ScInN2 (space group R-3m), +2% biaxial strain in the (10-10) plane by MACE-MPA-0 (machine-learned potential) -> volume per atom 13 A^3/atom
L12 TaCo3 (space group Pm-3m) by PBE+SOC -> density of states within about 0.2 eV of the Fermi energy 0.907 states/eV per atom, mean Fermi velocity ⟨v$_{F}$⟩ 2.667 10⁵ m/s